Simulation summary

With rev-vdW-DF2//r2SCAN+rVV10, we obtain for a neutral Sn atom on Si's site in H-saturated Si(001)-(2×1) with in-plane strain εxx = εyy = −3.0% (calculated in a cell of 2.22 square nanometers) (remark: r2SCAN+rVV10 missed its lab check) a segregation energy from the ninth atomic layer to the sixth atomic layer (negative if favourable) of -0.02 eV.
With HSE06-D3(BJ)//r2SCAN+rVV10, we obtain for a neutral P atom on Ge's site in clean strained Ge(001)-(2×1), ε∥ = −3.0% (cell cross-section 1.20 nm² parallel to the surface) (remark: r2SCAN+rVV10 missed its lab check) a segregation energy from layer 9 to layer 6, negative if favorable of -0.20 eV.